DFT results

Formula	Symmetry	System	Method	Remark	Result
Mg₂SiZn	#38	-	BLYP	doubtful: it includes the strain energy of another functional's geometry	formation enthalpy -0.08 eV/atom
Mn₂NiPt₆	#69	(0 0 1) face, thickness t = 11.6 Å	PBEsol	not the ground state	electronic density of states near the Fermi level (within about 0.2 eV) 1.078 states/eV per atom; spin polarisation in the vicinity of the Fermi level 33.70 %; maximum atom-resolved spin moment 3.837 μ_B